Computed values

At the r2SCAN level, Re on Ti's site in TiC (Fm-3m) (remark: not checked against measurements) shows a solution energy of Re relative to bulk Re and bulk Ti of 2.01 eV.
At the r2SCAN level, interstitially incorporated Ni in amorphous Al3O3N (charge +3, Fermi level at mid-gap, mean over cells' lowest sites) (remark: not checked against measurements; a learned potential made the glass; the glass settled further in some cells) shows an E_sol (ref. bulk Ni) of 4.18 eV and a solution energy with a gas-phase Ni atom as reference of -0.41 eV.
According to r2SCAN, P at an interstitial site in TaC (tantalum carbide) (Fm-3m) (most stable site, P takes a site of C and pushes that atom out, P next to 1 C, host C displaced off the lattice sites, P taken from P2 gas) (remark: not checked against measurements; the small cell strains the interstitial, raising its energy) has a dissolution energy neglecting zero-point vibrations of 6.19 eV and a ZPE-corrected solution energy of 6.25 eV.
At the r2SCAN+rVV10 on r2SCAN geometries level, interstitially incorporated Rh in amorphous La2O3 (charge +3, Fermi level at mid-gap, mean over cells' lowest sites) (remark: not checked against measurements; a learned potential made the glass; the glass settled further in some cells) shows an E_sol (ref. bulk Rh) of 2.50 eV and a solution energy with a gas-phase Rh atom as reference of -3.29 eV.
According to PBEsol on r2SCAN geometries, a substitutional Mn impurity at the Ta site in TaN (tantalum nitride) (P-62m) (the lowest of the inequivalent sites) (remark: not checked against measurements; may not be converged with the cell's size) has a solution energy of Mn relative to bulk Mn and bulk Ta of 2.05 eV.
According to RPBE on r2SCAN geometries, Rh on Al's site in Ru2Al3 (I4/mmm) (the lowest of the inequivalent sites) (remark: not checked against measurements) has a solution energy of Rh relative to bulk Rh and bulk Al of 1.66 eV.
At the r2SCAN on r2SCAN+rVV10 geometries level, one Ne atom in amorphous Sc2O3 (at one cell's lowest site, centred 2.08 Å from the nearest atom of the undisturbed glass, closest contact Ne to O 2.56 Å) (remark: not checked against measurements; a learned potential made the glass; bonds of the glass change) shows an incorporation energy E_inc (free-gas reference, negative means bound) of 0.43 eV.
At the r2SCAN level, Na at an interstitial site in ZrC (zirconium carbide) (Fm-3m) (remark: not checked against measurements) shows a dissolution energy of Na, referenced to bulk Na of 7.63 eV.
At the PBEsol on r2SCAN geometries level, a substitutional Sb impurity at the Si site in RuSi (ruthenium monosilicide) (Pm-3m) (rich limits set by the pure elements or spontaneous vacancies, ignoring other compounds) (remark: not checked against measurements) shows a solution energy of Sb under Ru-rich conditions, relative to bulk Sb of 2.01 eV and a solution energy of Sb under Si-rich conditions, relative to bulk Sb of 2.93 eV.
At the r2SCAN level, Sb on V's site in V2N (P-31m) (remark: not checked against measurements) shows a solution energy of Sb relative to bulk Sb and bulk V of 5.21 eV.
According to PBEsol on rescaled r2SCAN geometries, the bound B–vacancy pair, with the vacancy on the Nb site, in NbAl3 (niobium trialuminide) (I4/mmm) (B next to 4 Al and 1 Nb, including the vacancy's formation, B taken from α-rhombohedral B, removed Nb referred to the pure element) (remark: not checked against measurements; a site further from the vacancy may bind it more) has a dissolution energy neglecting zero-point vibrations of 4.32 eV.
According to r2SCAN+rVV10, one triplet O2 molecule in amorphous phase of Ga2O3 (at one cell's lowest site, centred 2.59 Å from the nearest atom of the undisturbed glass, closest contact O to O 2.58 Å) (remark: not checked against measurements; a learned potential made the glass; the search can miss sites where the gas takes an electron or reacts) has an incorporation energy E_inc (free-gas reference, negative means bound) of -0.06 eV and a ZPE correction to E_sol of 0.04 eV.
At the r2SCAN level, interstitial N in TiB2 (P6/mmm) (most stable site, N next to 2 B, host B displaced off the lattice sites, N taken from N2 gas) (remark: not checked against measurements) shows a dissolution energy neglecting zero-point vibrations of 4.65 eV and a ZPE-corrected solution energy of 4.70 eV.
At the optB86b-vdW on r2SCAN geometries level, Cd at an interstitial site in TaB2 (tantalum diboride) (P6/mmm) (remark: not checked against measurements; it pushes an atom of B off its site) shows a dissolution energy of Cd, referenced to bulk Cd of 11.07 eV.
At the r2SCAN level, Hf on Rh's site in RhSi (Pnma) (remark: not checked against measurements; may not be converged with the cell's size) shows a solution energy of Hf relative to bulk Hf and bulk Rh of 1.58 eV.
At the r2SCAN level, interstitially incorporated In in amorphous Ru50Ti50 (relaxed from the largest voids, mean over sites) (remark: not checked against measurements; a learned potential made the glass) shows an E_sol (ref. bulk In) of 0.15 eV.